[TASK on r2SCAN geometries] InSb:N (F-43m, N_N = 4.5×10²⁰ cm⁻³, 3.12% of Sb sites), without spin-orbit coupling, r2SCAN+rVV10 cell size and shape kept as before doping, periodically spaced neutral dopants (remark: not checked against measurements; the doped cell's gap is inverted; the doped cell is a semimetal): shift on doping of the lowest level into which the conduction band edge splits = -0.582 eV, spectral weight of the lowest level into which the conduction band edge splits = 64 %, shift on doping of the second-lowest level into which the conduction band edge splits = 0.555 eV, spectral weight of the second-lowest level into which the conduction band edge splits = 26 %
[rev-vdW-DF2] bare tetragonal SrTiO3(001), TiO2-ended, ordered monolayer of the sulfonic acid C6H6O3S (R-SO3H → RSO3* + H*, R = phenyl, H* on a surface anion), 1-molecule cell, 3.3 molecules/nm² (remark: this kind of calculation missed its lab check; such changes were mostly too negative): change in work function on coating (the step in the vacuum level, with no band bending) = -1.07 eV
[HSE06] theta-Al2O3 [C2/m], Mg on Al's site next to Si on Al's site, in its lowest form at each charge (remark: the pair may not be bound; a charge isn't stable at this strain; not checked against measurements): change in formation energy at +2% biaxial strain in the (001) plane (charge -2, Fermi level at the valence band top) = -223 meV
[transition-state theory on r2SCAN+rVV10] single Ni adatom on monolayer MoSe2 (remark: this method missed its lab check on barriers): rate per path of hopping in the easiest direction (25 °C) = 0.00016 s⁻¹, rate per path of hopping in the easiest direction (100 °C) = 0.33 s⁻¹, rate per path of hopping in the easiest direction (250 °C) = 2000 s⁻¹, rate per path of hopping in the easiest direction (400 °C) = 260000 s⁻¹
[rev-vdW-DF2] bare Re(0001), ordered monolayer of the thiol C10H5F17S (R-SH → RS* + ½ H2, R = 1H,1H,2H,2H-perfluorodecyl) (remark: not checked against measurements; a small difference, which magnifies errors): reaction energy per added molecule (on going from 2.54 to 3.05 per nm², negative if favourable) = -3.2 eV, reaction energy per added molecule (on going from 3.05 to 3.81 per nm², negative if favourable) = -2.4 eV
[r2SCAN+rVV10] clean Ru(0001), band of the C-H stretch of CH bonded to two C and N (2 modes per cell) at the reacting site after the step SiH3(NiPr2) → SiH3* + NiPr2*, supercell cross-section 1.0 nm² (remark: not checked against measurements; the product may have lower forms): infrared intensity (per cell, field normal to the surface) = 40 km/mol
[r2SCAN+rVV10 with HSE06 band edges] rhombohedral dibismuth triselenide, substitutional Zr on the Bi site (remark: a further charge may be stable; this method missed its lab check): highest stable charge = 1 e, lowest stable charge = 0.00 e
[harmonic transition-state theory on RPBE//rev-vdW-DF2] the reaction AlCl3* → AlCl2* + Cl* on Al/Sc-terminated Al3Sc(111) precovered with 5.2 I per nm², 1.16 nm² cell (remark: the saddle has no imaginary mode on a rigid slab; the layer rearranges into a higher form than its reference, and a lower one may exist; any barrier to entering the layer is left out; may be too fast, as any rise to the separated fragments isn't counted): log10 of the reaction probability per collision from the gas (300 °C, if the layer doesn't block it) = -11.5
[transition-state theory with Eckart tunneling on ωB97M-V//ωB97X-D3(BJ)] the gas-phase protolysis SnCl4 + CH3CH(CH3)OH → Sn(CH3CH(CH3)O)Cl3 + HCl (remark: this method missed its lab check on rates): log10 of the reaction probability per collision (100 °C, high-pressure limit) = -11.2, log10 of the reaction probability per collision (200 °C, high-pressure limit) = -10.1, log10 of the reaction probability per collision (300 °C, high-pressure limit) = -9.3, log10 of the reaction probability per collision (400 °C, high-pressure limit) = -8.8
[r2SCAN+rVV10] fluorinated (-111) surface of monoclinic ZrO2 with 18.0 F atoms per nm², ligand transfer F* + BBr3 → Br* + BFBr2, which hands Br to a top Zr atom (originally bonded to 5 F and 3 O), 1.33 nm^2 surface supercell (remark: this method missed its lab check on barriers; a higher saddle may lie on the way; the starting site has a lower form; the surface is metastable, as it has a lower form): activation barrier (from the adsorbed state) = 0.42 eV, transition-state energy (relative to the separated reactants) = -0.06 eV, reverse barrier (from an intermediate) = 0.24 eV
[r²SCAN] amorphous In-Ga oxide (In:Ga = 1:2), Ga atom (bonded to 4 O; to 5 O without the defect; 1.97 Å from the defect) at an O vacancy with two H 3.5 and 4.1 Å away (charge 0; as two H on metals; the missing O was bonded to 1 In and 2 Ga; the metals nearest to the vacant site are Ga at 2.0 Å, In at 2.0 Å, Ga at 2.3 Å, In at 3.0 Å and In at 3.5 Å) (remark: not checked against measurements; a learned potential made the glass; with the core hole its sign may differ): initial-state Ga 1s binding-energy shift (relative to its element's mean in the defect-free film) = 0.37 eV, initial-state Ga 1s binding-energy shift (relative to the same atom without the defect) = 0.74 eV
[HISS] threefold-coordinated As with a dangling bond (bonded to three Ga) near the HfO2/GaAs(110) interface, 1.2 Å into the GaAs from interface 2, the lower (110) face of GaAs against HfO2, total charge 0, reaction: As• + H2O → As-OH + H (remark: one path at one site in one model; the released atom ends up bonded, not free; an end point may not be fully relaxed; the path dips below its start; not checked against measurements): energy of the initial state relative to the neutral dangling bond alone and H2O in the gas = -0.47 eV
[PBEsol] Cr at the Σ7 (321)[-111] symmetric tilt grain boundary in bcc Mo, one solute atom per 0.93 nm² (remark: the same calculation in r2SCAN missed its lab check): segregation energy from a substitutional site in bulk Mo (negative if bound) (most stable site) = -0.57 eV
[r²SCAN] Mg and Si co-doped wurtzite AlN (16.7% and 16.7% of cation sites, respectively), biaxially strained (+3%) (0001) film, single Al32Mg8Si8N48 SQS, coherent polarization reversal through the layered hexagonal phase (remark: not checked against measurements): switching barrier = 245.2 meV per formula unit, energy of the reversed state relative to the start, with the dopants left in place = 1.3 meV per formula unit, spontaneous polarization (half the charge switched along c) = 120.5 μC/cm²
[rev-vdW-DF2] H loss from cyclo[CCH(O)CHCHCH]* to the surface, giving cyclo[C(O)CCHCHCH]* + H*, on Cu(111) (remark: not checked against measurements): reaction energy (each species adsorbed separately) = -0.24 eV
[PBEsol ΔSCF on r2SCAN+rVV10 geometries] α-cristobalite SiO2(101) with 4.9 single silanols per nm², C atom (in C4H13N2O3Si; bonded to 3 H and N; one of 3 alike) of the adsorbed product of the step O-SiH(NMe2)2* + O3 → O-SiH(NMe2)(NMeCH2-OOOH)* (earlier: SiH(NMe2)3 binds at O-H and loses NMe2 as HNMe2), coverage 0.61 per nm² (remark: its lab check passed, but had no case like this; the product may have lower forms): core-level C 1s binding energy (from the vacuum level of the adsorbate-free surface, calibrated to one measured line) = 291.34 eV
[PBEsol on r2SCAN+rVV10 geometries] unsupported 6-cation-layer HfO2 (101) slab cleaved from the tetragonal P42/nmc phase, Miller indices on a 3.6 × 3.6 × 5.2 Å lattice, 2 H2O on both surfaces, 2 Gd dopant(s) on Hf sites + 1 O vacancy per 45 Å², dopants in the central layers of the film (remark: not checked against measurements; the doped film is only metastable): solution energy (taking up bixbyite Gd2O3 and giving off monoclinic HfO2) = -0.467 eV per Gd
[CCSD(T)//ωB97X-D3(BJ)] gas-phase dissociative electron attachment e⁻ + Sc(OH)(OEt)2 → Sc(OH)(OEt)⁻ + OEt (remark: not checked against measurements; a structure keeps a stray imaginary mode): thermochemical threshold energy at 0 K = 4.24 eV
[r2SCAN+rVV10//rev-vdW-DF2] SiH2I2* → SiHI2* + H* on Ta-precovered, Si-terminated TaSi2(10-12) (17.7 Ta/nm²), cell cross-section 1.53 nm^2 (remark: the same calculation in rev-vdW-DF2 missed its lab check on clean surfaces' barriers; the layer has a lower arrangement that the search missed; the surface itself rearranges; only an estimate, as no saddle converged; a reactant or product has no intact minimum; the clean surface's value is doubtful; it binds differently on the clean surface): energy of the transition state less that on the clean surface, both relative to the gas = 0.07 eV
[optB86b-vdW on r2SCAN geometries] orthorhombic titanium monosilicide (TiSi) [Pnma], Ag interstitial (remark: not checked against measurements; it pushes an atom of Si off its site): solution energy (against bulk Ag) = 5.01 eV
[rev-vdW-DF2] unfunctionalized RuAl(110), ordered monolayer of the phosphonic acid C18H39O3P (R-PO(OH)2 → RPO3H* + ½ H2, R = octadecyl), 1-molecule cell, 3.99 molecules/nm² (remark: not checked against measurements; r2SCAN+rVV10's magnetism here may be an artefact): reaction energy per molecule (from the uncoated surface and the gas, negative if favourable) = -3.32 eV, reaction energy per area (from the uncoated surface and the gas, negative if favourable) = -13.2 eV/nm², work function of the uncoated surface = 4.95 eV
[r²SCAN] an O vacancy with added F near the interface of amorphous HfO2 on amorphous SiO2, 0.8 Å into the amorphous SiO2 from interface 1 (remark: one site in one model; shallow levels aren't counted): stable charge across the gap of amorphous HfO2 = 1 e
[r²SCAN] amorphous In-Ga-Zn oxide (In:Ga:Zn = 2:3:1), O atom (bonded to 2 In and 1 Ga; 3.83 Å from the defect) at an O vacancy with one H 2.1 Å away (charge -1; as H on metal; the missing O was bonded to 1 In and 2 Ga; the metals nearest to the vacant site are Ga at 1.6 Å, Ga at 1.6 Å, In at 2.3 Å, Ga at 3.5 Å and Ga at 3.8 Å) (remark: not checked against measurements; a learned potential made the glass; metals trap two of the electrons, and in HSE06 such forms are almost never as stable as charge +1; without the cell's charged background, about 0.2 eV higher per unit of positive charge; with the core hole its sign may differ): initial-state O 1s binding-energy shift (relative to its element's mean in the defect-free film) = -0.01 eV, initial-state O 1s binding-energy shift (relative to the same atom without the defect) = -0.10 eV
[HSE06] baddeleyite-type hafnium(IV) oxide, substitutional Sr on the Hf site neighboring substitutional Ta on the Hf site, ground-state configuration in each charge state (remark: not checked against measurements): relaxation volume (charge -1, Fermi level at the valence band top) = 9.6 Å³, relaxation volume (charge -1, Fermi level at the conduction band bottom) = 9.6 Å³, slope of the formation energy with tensile biaxial strain in the (001) plane (charge -1, Fermi level at the valence band top) = -218 meV/%, slope of the formation energy with tensile strain under uniaxial stress along [100] (charge -1, Fermi level at the valence band top) = -104 meV/%